NiAs-type ScTe (20-21) (P6$_{3}$/mmc, hexagonal) | r²SCAN+rVV10 | work function: 3.20 eV
Nb4W5 (I4/mmm), (112) surface | DFT-r2SCAN | work function: 4.40 eV
Cu$_{15}$Zn$_{4}$In (113) (P4/mmm, tetragonal) | DFT-r2SCAN | work function: 4.55 eV
Ba$_{4}$As$_{3}$ (100) (I-43d, cubic) | DFT-r2SCAN | work function: 2.25 eV
Ni$_{2}$CrS$_{4}$ (110) (Imma, orthorhombic) | DFT-r2SCAN | work function: 5.61 eV
TiTaC$_{2}$ (10-14) (R-3m, rhombohedral) | DFT-r2SCAN | work function: 3.75 eV
LaCo$_{2}$Ga$_{5}$ (101) (Immm, orthorhombic) | DFT-r2SCAN | work function: 4.57 eV
MnPt5 (Cmmm), (010) surface | DFT-r2SCAN | work function: 5.49 eV